Calculated properties

| formula | case | method | remark | (0/-2) defect level below the bottom of the conduction band [eV] | (0/-2) defect level above the top of the valence band [eV] |
|---|---|---|---|---|---|
| amorphous InGaZnO4 containing an O_i defect | at a site where it rests at charge 0 as a peroxide ion, with O bonded to Ga at 1.95 Å, In at 2.29 Å, and O bonded to Ga at 1.90 Å, Zn at 1.97 Å | HISS | a learned potential made the glass; not checked against measurements, and a related check on crystals missed; one site in one model | 1.35 | 2.08 |